First-principles data

crystal, system, functional, remark, average adsorption energy per adsorbate at a coverage of 15.5 nm⁻² (negative if bound) [eV]
an adlayer of CO on Rh(100), 1.16 nm² cell, optB88-vdW//rev-vdW-DF2, "a forced packing, past saturation", -1.36